Computed values

Within TM, Au₄Ag₂In₃ in No. 12 (remark: doubtful: it relaxed to a cell whose proportions differ from the given one's by over 8%) is found to have a volume of 18.8 Å³ per atom.

CO2 in P42/mnm was studied in rVV10, where its calculated band gap equals 6.22 eV.

Within r2SCAN meta-GGA, LaAuSe2 in Pnnm is found to have an energy of formation of -1.48 eV per atom.

CaSb₂RuO₆ in No. 146 (-3% uniaxial deformation along [0001]) was studied in DFT (PBEsol), where its lattice constant a equals 5.785 Å, its lattice constant c equals 14.14 Å, its density equals 5.844 g/cm³, its mean distance to the nearest neighbour equals 2.047 Å, its shortest distance from Ca to its first shell of neighbours equals 2.193 Å and its longest distance from Ca to its first shell of neighbours equals 2.391 Å.

La₂NiAl₄Ge₂ in No. 139 was studied in r2SCAN meta-GGA, where its energy of formation equals -0.67 eV per atom.

Fe14CoNi in I4/mmm (+2% biaxial strain in the (001) plane) was studied in rMS-RPBEl, where its density of states within about 0.4 eV of the Fermi level equals 0.732 states/eV per atom, its spin polarisation near the Fermi level equals -2.94 % and its largest spin moment on one atom equals 2.601 μB.

Within WC, Ti₃Si₄C₇ in No. 160 (under 3 GPa) is found to have a calculated smallest direct gap of 1.164 eV.

Within DFT (PBEsol), MgGa₂Te₄ in No. 111 is found to have an onset of strong absorption (10 per μm) of 1.744 eV, a reflectance at 589 nm of 33.96 %, a refractive index at 589 nm of 3.603, an extinction coefficient at 589 nm of 0.798, a refractive index at 193 nm of 1.226 and an extinction coefficient at 193 nm of 2.364.

AuAl8 in I4/mmm was studied in r2SCAN meta-GGA, where its volume equals 15.9 Å³ per atom.

NbNi₂ in No. 227 (ε_biax = -0.8% in the (001) plane) was studied in PET-OMat-S (machine-learned potential), where its energy relative to the unstrained cell equals 1.549 meV/atom and its mean in-plane stress, positive in tension equals -2.437 GPa.

Within rev-vdW-DF2, ordered Mg₀.₂₅Zn₀.₇₅S₀.₅Se₀.₅ in No. 25 (using the CdZn₃S₂Se₂ cell parameters) is found to have a calculated band gap of 1.54 eV.

Within PET-MAD-S 1.6 (machine-learned potential), TiNi₆Ga in No. 123 (sheared by +1.8% between the [100] and [001] axes) is found to have an energy relative to the unstrained cell of 1.381 meV/atom and a shear stress of 2.232 GPa.

Within HSE06+D3(BJ), TiMoS2Se2 in P3m1 (+1.5% uniaxial strain along [11-20]) is found to have a calculated band gap of 0.00 eV.

GeSiC in I-4m2 (+3% biaxial strain in the (001) plane) was studied in GFN1-xTB (tight binding), where its energy relative to the unstrained cell equals 17.84 meV/atom and its mean in-plane stress, positive in tension equals 6.237 GPa.

ordered V₃Sn₀.₅Si₀.₅ in No. 200 was studied in HSE06 hybrid DFT, where its volume equals 13.7 Å³ per atom.

Within DFT (PBEsol), Sc5Ag4Si in P4/mmm is found to have an energy of formation of -0.37 eV per atom.

Within EAM (force field), ZrPt₂Cu in No. 139 (remark: doubtful: it relaxed to a cell whose proportions differ from the given one's by over 8%) is found to have a bulk modulus of 164 GPa.

Cs₃NbSe₂Te₂ in No. 42 was studied in HSE06 hybrid DFT, where its density equals 4.061 g/cm³, its mean distance to the nearest neighbour equals 2.916 Å, its lattice constant a equals 11.44 Å, its lattice constant b equals 13.88 Å, its lattice constant c equals 9.319 Å and its mean distance from the Cs site to its 6 nearest neighbours equals 3.848 Å.

Mg6TiSe8 in Fm-3m was studied in r2SCAN meta-GGA, where its hole mass (harmonic mean over directions) equals 0.486 m_e and its median energy of the optical transitions equals 5.451 eV.

Na₂ScTiS₄ in No. 10 was studied in DFT (PBEsol), where its energy of formation equals -1.58 eV per atom.

Within PET-MAD-S 1.6 (machine-learned potential), Ta₄V₃ in No. 191 is found to have an elastic constant C44 of 87.83 GPa, a Poisson's ratio (Hill average) of 0.287, a longitudinal speed of sound in a polycrystal of 4.637 km/s, a transverse speed of sound in a polycrystal of 2.534 km/s and an elastic Debye temperature of 331.9 K.

Within HSE06 hybrid DFT, MgH₁₂TeO₉ in No. 146 is found to have a calculated band gap of 5.93 eV.

W2Nb3C5 in R-3m was studied in DFT (PBEsol), where its density of states within about 0.2 eV of the Fermi level equals 0.403 states/eV per atom.

Y₂RuZnC in No. 123 (ε_biax = -2% in the (100) plane) was studied in PET-OMat-S (machine-learned potential), where its energy relative to the unstrained cell equals 15.70 meV/atom and its mean in-plane stress, positive in tension equals -6.855 GPa.

Within MS-B86bl, Sc₂PdAl₄Ge₂ in No. 139 (remark: doubtful: it includes the strain energy of another functional's geometry) is found to have an energy of formation of -0.62 eV per atom.

Within HSE06+D3, Ga3AlTeSe3 in P3m1 (at 3 GPa) is found to have a volume of 24.1 Å³ per atom.

MnVRh₁₀ in No. 44 was studied in r2SCAN meta-GGA (remark: not the ground state; doubtful: it includes the strain energy of another functional's geometry), where its energy of formation equals -0.17 eV per atom.

Within AM05, Y₅Pb₂O₁₂ in No. 12 is found to have a calculated band gap of 0.00 eV.

Within optB88-vdW, RbKHgTe in No. 216 is found to have an energy of formation of -0.95 eV per atom.

PdPt3Al8 in Pm-3m was studied in SevenNet-l3i5 (machine-learned potential), where its longitudinal speed of sound in a polycrystal equals 4.473 km/s, its transverse speed of sound in a polycrystal equals 1.318 km/s and its elastic Debye temperature equals 172.2 K.

Within MACE-MPA-0 (machine-learned potential), Ba₂TlSbO₆ in No. 123 is found to have a volume of 15.8 Å³ per atom.

Nb₃Ta₂Mo₄ in No. 164 was studied in r2SCAN meta-GGA, where its volume equals 16.8 Å³ per atom.